BaSrSbI (R3m) was studied in GGA-PBEsol, where its hole mass (harmonic mean over directions) equals 0.526 m_e, its shear modulus (Hill average) equals 13.17 GPa, its Young's modulus (Hill average) equals 33.27 GPa, its elastic constant C11 equals 44.71 GPa and its elastic constant C12 equals 15.03 GPa.

Within rev-vdW-DF2, W3MoSe4Te4 (Cm) (+2% uniaxial strain along [100]) (remark: doubtful) is found to have an electron effective mass of 0.55 electron masses.